Simulation summary

| crystal | system | method | remark | quadrupole coupling C_Q of ¹⁷O [MHz] | field-gradient asymmetry η |
|---|---|---|---|---|---|
| amorphous InGaZnO4 (a-InGaZnO4) | O atom (bonded to 2 In and 2 Ga; to 2 In and 1 Ga without the defect; 3.98 Å from the defect) at interstitial H (charge -1; as a hydroxyl; nearest metals Ga at 2.4 Å, Zn at 2.6 Å, In at 2.8 Å, Ga at 3.1 Å and Zn at 3.3 Å) | r2SCAN | such values missed their lab check; a learned potential made the glass; metals trap two of the electrons, and in HSE06 such forms are almost never as stable as charge +1; includes a lasting rearrangement of the glass | 3.10 | 0.28 |